Simulation summary

SnSi4C3Ge2 in Cm, neutral Ge-on-Si antisite (site 2 of 4), 30-atom cell, from the pure elements
functional: r2SCAN+D3(BJ)
remark: doubtful: it includes the strain energy of another functional's geometry
ΔEf: 0.31 eV